Calculated properties

amorphous HfO$_2$ bearing 6.7 fluorine atoms per square nanometer, C atom (bonded to H, 2 C and Ru; one of 10 alike) of intact adsorbed RuCp2, surface coverage 0.84 nm⁻²
functional: r2SCAN+rVV10
remark: one small patch, and a learned potential made the glass; the surface is metastable, as it has a lower form
C–H bond length: 1.08 Å
shortest C–C bond length: 1.42 Å
maximum C–C bond length: 1.43 Å
C–Ru bond length: 2.17 Å
vertical offset Δz from the highest non-H atom of the pre-adsorption surface: 0.3 Å

surface-hydroxylated anatase TiO$_2$(001) (4.7 OH_t/nm²), C atom (in CH3O; bonded to 3 H and O) of the adsorbed product of the step OH* + MeOH → OMe* + H2O, surface coverage 0.78 nm⁻²
functional: r2SCAN+rVV10
remark: the real surface's full reconstruction is left out; the product may have lower forms
C–H bond length: 1.09 Å
C–O bond length: 1.43 Å
vertical offset Δz from the highest non-H atom of the pre-adsorption surface: 1.3 Å

bare α-Al2O3(1-102), C atom (bonded to H and 2 C; one of 5 alike) of intact adsorbed aniline, coverage 0.82 per nm²
functional: r2SCAN+rVV10
C–H bond length: 1.09 Å
shortest C–C bond length: 1.39 Å
maximum C–C bond length: 1.40 Å
vertical offset Δz from the highest non-H atom of the pre-adsorption surface: 2.1 Å

Si(100)-(2×1):H,NH$_2$ with one of each on every dimer and all NH$_2$ along the same edge of the row, C atom (bonded to 2 H, C and Al; one of 3 alike) of intact adsorbed AlEt3, surface coverage 0.85 nm⁻²
functional: r2SCAN+rVV10
C–H bond length: 1.10 Å
carbon–carbon bond length: 1.53 Å
C–Al bond length: 1.99 Å
vertical offset Δz from the highest non-H atom of the pre-adsorption surface: 2.4 Å

α-cristobalite SiO$_2$(101) with 4.9 Q³ silanols/nm², C atom (bonded to 3 H and C; one of 2 alike) of intact adsorbed GaMe2(OiPr), surface coverage 0.61 nm⁻²
functional: r2SCAN+rVV10
C–H bond length: 1.09 Å
carbon–carbon bond length: 1.52 Å
vertical offset Δz from the highest non-H atom of the pre-adsorption surface: 2.2 Å

wurtzite ZnO(10$\bar{1}$0) fluorinated to 11.9 F/nm², C atom (in C2H6In; bonded to 3 H and In; C-In 2.13 Å) of reacted InMe3 (split into C2H6In (on F and O) and CH3 (on Zn)), surface coverage 0.75 nm⁻²
functional: r2SCAN+rVV10
remark: the surface is metastable, as it has a lower form; other products may be lower
C–H bond length: 1.09 Å
vertical offset Δz from the highest non-H atom of the pre-adsorption surface: 1.7 Å